DFT results

We ran hybrid DFT (HSE06) on Ag vacancy in AgSO3F (P21) (site 2a at 0.21 0 0.19) (remark: further charges may be stable) and found that its trap level Et − Ev (0/-1) is 0.60 eV and its trap depth Ec − Et (0/-1) is 3.80 eV.